tetragonal Sr2HfZrO6 (I4/m), (110) in-plane biaxial strain of -3% | r2SCAN | energy relative to the unstrained cell 33.54 meV/atom | mean in-plane stress, positive in tension -13.31 GPa
CoNi2Si6 (P-3m1), -1.5% biaxial strain in the (0001) plane | GFN1-xTB (tight binding) | energy relative to the unstrained cell 2.812 meV/atom | mean in-plane stress, positive in tension -1.600 GPa
MnP-type nickel monosilicide, -2% uniaxial strain parallel to [001] | PET-OMat-S (machine-learned potential) | energy relative to the unstrained cell 1.151 meV/atom | uniaxial stress, positive in tension -1.612 GPa
monoclinic SnSiO4 (C2), -2% uniaxial strain parallel to [100] | PBE | energy relative to the unstrained cell 1.152 meV/atom | uniaxial stress, positive in tension -0.700 GPa
33R-carborundum, -0.5% uniaxial strain parallel to [1-100] | PBE | energy relative to the unstrained cell 0.382 meV/atom | uniaxial stress, positive in tension -2.301 GPa
hexagonal PbSi2C3 (P63mc), (11-20) in-plane biaxial strain of +1.5% | PET-OMat-S (machine-learned potential) | energy relative to the unstrained cell 6.338 meV/atom | mean in-plane stress, positive in tension 5.163 GPa
tetragonal Ti2Pt2GeSi (P-4m2), (001) in-plane biaxial strain of -0.75% | PBEsol | energy relative to the unstrained cell 1.240 meV/atom | mean in-plane stress, positive in tension -1.540 GPa
NaCl-type silver(I) chloride, (110) in-plane biaxial strain of +3% | PBE | energy relative to the unstrained cell 3.457 meV/atom | mean in-plane stress, positive in tension 1.010 GPa